{"formula": "interstitial H in amorphous In-Sn oxide (In:Sn = 9:1)", "case": "Fermi level at the conduction band minimum, against ½H2", "xc": "HSE06 hybrid DFT", "remark": "a learned potential made the glass; not checked against measurements; some of its traps are shallow in r2SCAN, and may ionise in a larger cell", "standard deviation of the site-dependent formation energy for the charge state q = -1 [eV]": 0.54}